DFT results

* Cu [Fm-3m], (111) cleavage through a layer of interstitial O, O areal density 4.52 nm⁻², i.e. 1 per 4 in-plane primitive cells, uncharged cell, interlayer spacing 2.06 Å at the cut: r²SCAN traction at a rigid opening displacement of 0.25 Å 12.9 GPa, traction at a rigid opening displacement of 0.45 Å 15.6 GPa, traction at a rigid opening displacement of 0.49 Å 15.6 GPa, traction at a rigid opening displacement of 0.65 Å 14.9 GPa, traction at a rigid opening displacement of 0.9 Å 12.2 GPa, traction at a rigid opening displacement of 1.4 Å 7.18 GPa
* Al [Fm-3m], cleavage along a (111) plane doped with Nb at Al sites, Nb areal density 3.63 nm⁻², i.e. 1 per 4 in-plane primitive cells, uncharged cell, interlayer spacing 2.30 Å at the cut: r²SCAN traction at a rigid opening displacement of 0.25 Å 11.8 GPa, traction at a rigid opening displacement of 0.45 Å 15.2 GPa, traction at a rigid opening displacement of 0.52 Å 15.4 GPa, traction at a rigid opening displacement of 0.65 Å 14.9 GPa, traction at a rigid opening displacement of 0.9 Å 12.4 GPa, traction at a rigid opening displacement of 1.4 Å 7.52 GPa